According to SG4, MgZnSnHgTe4 in C2 (remark: doubtful: it includes the strain energy of another functional's geometry) has an energy of mixing ΔE<sub>mix</sub> (reference states: MgZnHg<sub>2</sub>Te<sub>4</sub> and MgZnSn<sub>2</sub>Te<sub>4</sub>, both in space group I-42m) of 11.54 meV atom⁻¹.